formula; system; method; remark; result
aqueous cleavage of the Si-N bond of Si(OH)2-NH in the ring Si(OH)2NH(SiH2NH)3 (a cluster model of silicon nitride) by HF with H3O⁺; associative route in 1 M pre-associated etchant with 3 extra explicit solvent waters; PBE0-D3(BJ)/SMD//B3LYP-D4; "this method missed its lab check; ωB97M-V's Si-N barriers are far below those from measured etch rates"; "Gibbs energy of activation at 25 °C taken as the largest increase from the reactants or any preceding minimum 27.3 kJ mol⁻¹; lg(k/s⁻¹) per bond from Eyring theory at 25 °C and c(preassociated etchant) = 1 mol/L 8.0"
Ti(CH₃)₂Cl₂ on the γ-TiAl(110) surface terminated by Al; -; rev-vdW-DF2; -; "nearest-neighbor distance from adsorbate Ti to surface Ti 2.71 Å; nearest surface Al distance from adsorbate Ti 2.73 Å; nearest surface Al distance from adsorbate C 2.15 Å; nearest surface Al distance from adsorbate Cl 2.37 Å; d_Ti–C of the adsorbed species 2.34 Å; d_Ti–Cl of the adsorbed species 2.46 Å"
OH-terminated amorphous SiO₂ (4.1 OH nm⁻²); reaction O-H* + Ru(PhEt)(Et-chd) → O-Ru(PhEt)(Et-chd·H)* (Ru(PhEt)(Et-chd) = (1-ethyl-1,4-cyclohexadiene)(ethylbenzene)ruthenium), 1.45 nm² of surface per supercell; ωB97M-V//r2SCAN+rVV10; "r2SCAN+rVV10 missed its lab check on barriers; a higher saddle may lie on the way; a lower path may exist; an approximate top, which may be no true saddle; one patch of a glass that a learned potential made; the adsorbed and transition states count from slightly different forms of the surface; the slab has a lower form"; reaction barrier from the adsorbed state 0.44 eV
gas-phase ion-pair formation e⁻ + Ag(MeCp) → Ag⁺ + MeCp⁻ + e⁻; -; ωB97M-V//ωB97X-D3(BJ); "not checked against measurements; far from the other functionals"; thermochemical reaction threshold ΔE(0 K) 7.09 eV
formation of the MoOClI⁺/O⁻ ion pair in electron collisions with free MoO₂ClI molecules; -; B2GP-PLYP-D3(BJ)//ωB97X-D3(BJ); not checked against measurements; thermochemical reaction threshold ΔE(0 K) 13.65 eV
amorphous HfO2 with 6.7 OH per nm²; tetrakis(ethylmethylamido)hafnium adsorbed, 1.19 nm² cell; HSE06-D3(BJ)//r2SCAN+rVV10; "not checked against measurements; a lower, reacted state exists; crowded by its periodic images; includes a rearrangement of the surface; one patch of a glass that a learned potential made"; ΔE_ads for the molecularly adsorbed state (negative = stable) -2.26 eV
polar orthorhombic (Pca21) Hf0.5Zr0.5O2 with Ce on 6.25% of the cation sites; (001) film at -2% biaxial strain, one quasi-random Hf15Zr15Ce2O64 cell, uniform polarization reversal with the polar and spacer layers swapping roles; HSE06 on r2SCAN+rVV10 geometries; not checked against measurements; energy barrier to polarisation reversal, ΔE_b 47.3 meV per formula unit
SiBr(ads) + H(ads) → HBr(ads) + Si(ads) on Si-terminated TaSi₂(10-12); -; r2SCAN+rVV10//rev-vdW-DF2; "the same calculation in rev-vdW-DF2 missed its lab check; the surface itself rearranges; an earlier saddle may be higher"; activation barrier with respect to the separately adsorbed reactants 1.86 eV
Mo(110) clean surface; reaction GaMe3 → GaMe2* + Me* (dissociative adsorption), slab model with a 1.12 nm² lateral cell; r2SCAN+rVV10; -; "ZPE correction to the activation barrier, relative to the adsorbed state -0.01 eV; change in the transition-state energy on including ZPE, versus separated reactants -0.03 eV; ΔE_ZPE of adsorption, prior to reaction -0.02 eV; zero-point vibrational energy (ZPVE) correction to the reaction energy of the product relative to the separated reactants -0.04 eV"
the Σ3 (110) twist grain boundary in CsCl-type NiAl; -; LAK + Landauer transport; the same calculation in r2SCAN missed its lab check on pure metals' clean boundaries; "specific resistance 0.492 fΩ m²; R̄ 33.6 %; conductance per area from the Landauer formula 0.6829 ×10¹⁵ S/m²"
Ruddlesden-Popper Sr3Ti2O7; (001) film clamped to the lattice of SrVO3, space group Ccce, the ideal Ruddlesden-Popper cell's axes a ≤ b; PBEsol; "the same calculation in r2SCAN+rVV10 missed its lab check; r2SCAN+rVV10 missed a lab check of how strain shifts anatase's soft mode"; "frequency of the soft mode polarized along a 120 cm⁻¹; polar soft-mode frequency ω_SM along b 120 cm⁻¹; soft-mode frequency along the c axis 199 cm⁻¹; soft-mode fraction of the ionic dielectric tensor component ε_ion,aa 0.11; relative contribution of the soft mode to the lattice dielectric constant along b 0.11; relative contribution of the soft mode to the lattice dielectric constant along c 0.39"
splitting of a free NH₃ molecule into neutral NH₂ and H fragments; -; PBE0-D3(BJ)//ωB97X-D3(BJ); not checked against measurements; BDE at 0 K 4.41 eV
Au(111) clean surface; reaction MoCl5 → MoCl4* + Cl* (dissociative adsorption), slab model with a 1.16 nm² lateral cell; RPBE//r2SCAN+rVV10; not checked against measurements; "pre-reaction adsorption energy, negative when bound 0.75 eV; reaction energy relative to the separated reactants 1.07 eV; reaction energy relative to the separated reactants, product at the best site found 1.05 eV"
corundum (aluminum(III) oxide); pair made of a gallium-on-aluminum substitution and an oxygen vacancy defect, charge 0, atom: Al with 5 O at 1.85 to 1.96 Å, 1.9 Å from the defect; r2SCAN ΔSCF; such values missed their lab check, which had only other elements; "Al 2p core-level shift relative to the perfect crystal -0.14 eV; initial-state component of the aluminum 2p XPS chemical shift, referenced to the defect-free host 0.27 eV; core-hole screening component of the aluminum 2p XPS chemical shift vs. the defect-free crystal -0.41 eV"
an isolated pair of neutral H and Zn atoms; lowest electronic state found, spin-unrestricted; scalar-relativistic r2SCAN; -; "⟨S^2⟩ at 0.05 Å separation 0.76; ⟨S^2⟩ at 0.07 Å separation 0.76; ⟨S^2⟩ at 0.1 Å separation 0.76; ⟨S^2⟩ at 0.125 Å separation 0.76; ⟨S^2⟩ at 0.15 Å separation 0.76; ⟨S^2⟩ at 0.2 Å separation 0.76"
single Pt adatom on Pt(111) at −3% biaxial strain; -; transition-state theory on r2SCAN+rVV10; "not checked against measurements; the program warned about an electronic state"; "rate constant k_hop(25 °C) per path, easiest direction 2.9e+07 s⁻¹; rate constant k_hop(100 °C) per path, easiest direction 2.7e+08 s⁻¹; rate constant k_hop(250 °C) per path, easiest direction 3.5e+09 s⁻¹; rate constant k_hop(400 °C) per path, easiest direction 1.4e+10 s⁻¹"